TaNbGe2As6 (space group R-3m) by r2SCAN+rVV10 -> cell volume per atom 22.0 Å^3/atom
RuCu (space group Pmma) by r²SCAN -> cell volume per atom 12.6 Å^3/atom